First-principles data

1. β-Si₃N₄(0001) with surface densities of 6.0 nm⁻² for NH₂ and 6.0 nm⁻² for NH, band of the scissor of NH2 bonded to Si (6 modes per cell) at the reacting site before the step N-MoF5* + NH3 → N-MoF4(NH2)* + HF (earlier: MoF6 binds at N-H and loses F as HF; one surface proton had also moved), lateral cell size 1.5 nm²: r2SCAN+rVV10 (remark: such values missed their lab check in r2SCAN+rVV10) ω_harm (intensity-weighted mean) 1550 cm-1, harmonic vibrational frequency upon H-to-D isotopic substitution 1159 cm-1
2. bare TiN(100) surface, reaction SiMe3(OMe) → C4H11OSi* + H* (by C-H scission, on the surface's metal atoms; SiMe3(OMe) = methoxytrimethylsilane), lateral cell area: 1.16 nm²: rev-vdW-DF2//r2SCAN+rVV10 (remark: not checked against measurements) ΔEr for forming the adsorbed products from the non-interacting reactants -0.32 eV
3. electron-impact cracking of RuCl₂(CO) gas to RuCl(CO)⁺ + Cl + 2e⁻: PBE0-D3(BJ)//ωB97X-D3(BJ) (remark: not checked against measurements) thermodynamic threshold (T = 0 K) 11.98 eV
4. gaseous V(O)H3⁻, doublet, anion of: trihydridooxovanadium: ωB97X-D3(BJ) ZPE 0.513 eV, lowest vibrational frequency in the harmonic approximation 215 cm-1, highest harmonic vibrational frequency 1674 cm-1
5. α-quartz silica (P3₂21), P–C defect pair (P(Si)–C(O)), charge +1, spin 1, about C1 symmetry, nucleus: C with 1 P at 1.71 Å and 1 Si at 1.82 Å, part of the defect and with the most spin: HSE smallest-magnitude principal component of the carbon-13 HFC tensor 40.9 MHz, ¹³C hyperfine principal value A2 (intermediate in magnitude) 152 MHz, ¹³C hyperfine principal value Azz (largest in magnitude) 156 MHz, core-polarization correction to the ¹³C Fermi-contact hyperfine coupling -84.0 MHz
6. gas-phase reaction ScCp2H → ScCp2 + H: CCSD(T)//PBE0-D3(BJ) (remark: not checked against measurements) bond dissociation enthalpy (BDE) at 298 K 296.5 kJ/mol
7. amorphous In-Ga oxide (In:Ga = 2:1), O atom (bonded to 1 In and 2 Ga; 2.49 Å from the defect) at an O vacancy holding two H (charge 0; as two H on metals; the missing O was bonded to 3 In and 1 Ga; nearest metals Ga at 1.9 Å, In at 2.2 Å, In at 2.3 Å, In at 2.5 Å and In at 3.4 Å): r²SCAN (remark: not checked against measurements; a learned potential made the glass; with the core hole its sign may differ) O 1s binding energy shift in the initial-state approximation, relative to the O mean in the pristine film 0.23 eV, initial-state ΔBE(O 1s) vs. the same atom without the defect 0.07 eV
8. AlN₃Ti₄ (P6₃/mmc), at the r2SCAN equilibrium geometry: HSE06 + Boltzmann transport with a constant relaxation time (remark: the same calculation in r2SCAN missed its lab check on Hall coefficients for a constant mean free path; a component's sign depends on the scattering that is assumed) ordinary RH (B ∥ a, B → 0, 295 K) -15.9 ×10⁻¹⁰ m³/C, ordinary part of the weak-field Hall coefficient at 295 K for H//c (RH < 0 if electron-like) -4.17 ×10⁻¹⁰ m³/C, 295 K ordinary Hall coeff. (low field, avg. over directions, − for electrons, + for holes) -12.0 ×10⁻¹⁰ m³/C
9. NMe3 adsorbed on Ru(0001), with a quarter layer of O in hcp hollows (2×2), undissociated, 0.99 molecules/nm²: r2SCAN+rVV10 net atoms-in-molecules (Bader) charge on the adsorbate 0.14 e, ΔWF on adsorption -1.09 eV
10. gaseous W(CO)4(NCMe), name: (acetonitrile)tetracarbonyltungsten: ωB97M-V//ωB97X-D3(BJ) tungsten 5d content of the orbital vacated by vertical electron removal 60 %, oxygen 2p content of the orbital vacated by vertical electron removal 21 %, carbon 2p content of the orbital vacated by vertical electron removal 16 %, RMS radius of the orbital vacated by vertical ionization 1.9 Å
11. Sc-doped polar orthorhombic ZrO₂ (Pca2₁) with Sc on 6.25% of cation sites and charge-compensating vacancies on 1.56% of O sites, (111) film with εxx = εyy = +1% in the film plane, one quasirandom Zr₃₀Sc₂O₆₃ supercell, monodomain, index 1 for the long axis, index 3 for the polarization direction relative to fluorite: GGA-PBEsol (remark: not checked against measurements) piezoelectric strain coefficient d33,f of a clamped thin film, normal to the film plane -0.35 pm/V
12. vacant Al site at the (10-10)-oriented 180° domain wall in w-AlN, zigzag inversion domain boundary (IDB*), charge state q = -3, one defect per 93 Å² of wall, planar wall motion: LDA on r2SCAN+rVV10 geometries (remark: not checked against measurements) ΔE‡ for motion of the undefected domain wall, same area of wall 2.976 eV
13. calcium monosilicide (Cmcm), off-center substitutional Cl at the Ca site: r²SCAN ΔV_rel, 192-site supercell 10.4 Å^3, separation between the defect atom and its nearest Ca neighbour 2.74 Å, distance of the Cl defect atom from the centre of its site 1.36 Å, Bader net charge of the chlorine atom forming the defect -0.84 e
14. vacancy-containing CaTiO₃ perovskite (1 Ti-site and 2 O-site vacancies in 8 formula units), lowest in energy of the arrangements tried, cell shape and volume relaxed, space group P1: r2SCAN+rVV10 (remark: not checked against measurements) effective coordination number of Ti 5.5, maximum displacement of titanium atoms from their ideal sites 0.29 Å, maximum displacement of oxygen atoms from their ideal sites 0.65 Å
15. CH* dissociation to C* and H* on the Co/Si termination of CoSi₂(110): RPBE//rev-vdW-DF2 (remark: not checked against measurements) reaction energy for separately adsorbed reactants and products 0.96 eV
16. a regular Ga-O bond near the interface of amorphous HfO2 on amorphous InGa3Zn2O8, 2.2 Å into the amorphous InGa3Zn2O8 from interface 1, total charge 0, reaction: Ga-O + H2O → Ga-OH + H-O: HISS + transition-state theory with a kT/h prefactor (remark: one path at one site in one model; an end point may not be fully relaxed; may include a change elsewhere in the stack; not checked against measurements) lg(kf/s⁻¹), ZPE-corrected, at 125 °C 6.0, lg(kf/s⁻¹), ZPE-corrected, at 400 °C 9.1, log10(k_reverse [s⁻¹]) at 125 °C, incl. ZPE 7.6, log10(k_reverse [s⁻¹]) at 400 °C, incl. ZPE 10.0